First-principles data

Calculations on an ordered monolayer of the thiol C11H24OS (R-SH → RS* + ½ H2, R = 11-hydroxyundecyl) on pristine Ir(111) with BEEF-vdW on rev-vdW-DF2 geometries (remark: this kind of calculation missed its lab check) yield a packing density with the lowest energy per molecule (out of 3.93, 4.49 and 5.24) of 3.93 molecules/nm².